Calculated properties

r²SCAN predicts that fluorite-type ScH2 (space group Fm-3m) has a C$_{44}$ of 87.14 GPa, a directionally averaged bare plasma frequency of 4.850 eV, a directionally averaged resistivity–mean free path product of 12.64 10⁻¹⁶ Ω m², a Poisson's ratio from the Hill-averaged bulk and shear moduli of 0.203, an aggregate compressional wave velocity V$_P$ of 8.348 km s⁻¹ and a polycrystalline shear wave velocity of 5.098 km s⁻¹.
DFT-LDA predicts that YKTe$_2$ (space group R-3m) (in the unit cell of KLaTe$_2$) has an electron effective mass m* of 0.50 mₑ.